DFT results

* Si dangling bond backed by Si_2O, with added NH2, in the interface region of HfO2 on a Si(001) substrate, at a depth of 0.6 Å in Si, measured from interface 2 between its lower (001) face and HfO2: HSE06 (remark: one site in one model; the site was built around H, so may be tight; a lower structure may be missing; the passivant also bonds to other atoms; its depth differs with its charge; not checked against measurements) BE relative to a free NH2 radical (positive = bound), charge state 0 initial and final 4.19 eV, E_b (positive = bound) vs. free NH2 radical, E_F = E_VBM of Si 3.87 eV, binding energy of NH2 relative to the free radical (positive = bound), Fermi energy at the Si gap centre 4.19 eV, binding energy (positive if bound) relative to a free NH2 radical, Fermi level at the CBM of Si 4.07 eV